Simulation summary

[PBE] ordered Sn₀.₅Ge₀.₅ in I4̄m2, #119: density of states within about 0.2 eV of the Fermi level = 0.429 states/eV per atom, mean Fermi velocity = 12.34 10⁵ m/s
[PET-OMat-S (machine-learned potential)] GdRu2 in Fd-3m, +2.4% biaxial strain in the (001) plane, other dimensions held: energy relative to the unstrained cell = 19.59 meV/atom, mean in-plane stress, positive in tension = 6.856 GPa